Formula  Space group  Case  Theory  Remark  Result  experiment
Li4AgCl3Br2  Immm  -  r2SCAN  -  effective mass of electrons 0.53 m0  -
GaAl<sub>2</sub>N<sub>2</sub>As  I-4m2, No. 119  (100) surface, 6.8 Å thick layer  LDA  -  specific surface energy 1.05 J/m²  -
Y<sub>2</sub>ScInN<sub>4</sub>  Cm, No. 8  -  PBE  -  direction-averaged hole mass m<sub>h</sub> (harmonic mean) 0.552 m0; polycrystalline shear modulus in the Voigt-Reuss-Hill approximation 95.18 GPa; E<sub>Hill</sub> 238.4 GPa; Voigt-Reuss-Hill Poisson ratio ν<sub>VRH</sub> 0.252; isotropic aggregate V<sub>P</sub> 6.909 km s⁻¹  -
Mg<sub>3</sub>SSe<sub>2</sub>  P3m1, No. 156  (11-20) surface, 4.1 Å thick layer  LDA  doubtful: it includes the strain energy of another functional's geometry  specific surface energy 0.51 J/m²  -
cubic AlAs  -  (110) surface, 6.1 Å thick layer  PBE  -  valence band maximum below the vacuum level 5.36 eV  AlAs (F-43m): ionisation energy = 6 eV
stishovite (SiO<sub>2</sub>)  P4<sub>2</sub>/mnm, No. 136  -  PBE  doubtful: it includes the strain energy of another functional's geometry  ΔE<sub>f</sub> -2.61 eV per atom  formation enthalpy = -874.4 kJ/mol, or -3.0207 eV/atom (stishovite, 298 K)
SnSi4C5  P3m1  neutral C vacancy (site 3 of 5), 30-atom cell  PBE+D3  -  cell spin magnetic moment 0.000 μB; maximum site-projected spin moment 0.000 μB  -
fluorite-type ScH<sub>2</sub>  -  (110) surface, 6.7 Å thick layer  LDA  doubtful: it includes the strain energy of another functional's geometry  specific surface energy 1.52 J/m²  -
HfPtSi  Pnma, No. 62  gold atom occupying a platinum lattice site, dopant: Au, 25%  PBEsol  -  unit-cell parameter a 6.541 Å; lattice constant b 3.897 Å; unit-cell parameter c 7.531 Å; mean distance between the dopant and its 4 nearest neighbours 2.538 Å; relative change in volume per atom 1.361 %  -
In₄S₂SeTe  R3m  As-for-Te substitution, 1 of 4 replaced  PBE+D3(BJ)  doubtful: the moment doesn't fit the electron count, so bands are partly filled on this k-mesh  theoretical HOMO-LUMO energy gap ΔE<sub>HL</sub> 0.000 eV  -
Na<sub>2</sub>CoRuO<sub>4</sub>  C2/m, No. 12  -  r2SCAN  -  net spin moment 0.62 μB/atom  -
LaCu<sub>2</sub>Ge<sub>2</sub>  I4/mmm, No. 139  (100) surface, 8.4 Å thick layer  PBEsol  -  specific surface energy 1.49 J/m²  -